{"compound": "orthorhombic Ba2O6Sr", "space_group": "Immm, orthorhombic", "method": "r2SCAN+rVV10", "self-trapping energy for holes [eV]": 0.92, "STH level depth [eV]": 2.20}
{"compound": "triclinic AlF2H", "space_group": "P1, triclinic", "method": "r²SCAN", "self-trapping energy for holes [eV]": 1.65, "STH level depth [eV]": 4.50}